First-principles data

DFT (r2SCAN) run on trigonal AsCdInMgSe₂ in P3m1 finished: net magnetic moment = 0.00 μB/atom